Compound & Space group & Theory & Remark & ΔH_mix relative to Ga2S2Te (R-3m) and Ga2S2Se (R-3m) [meV per atom] \\
\hline
Ga6S6TeSe2 & C2/m & PET-MAD-S 1.6 (machine-learned potential) & doubtful: it includes the strain energy of another functional's geometry & 13.75 \\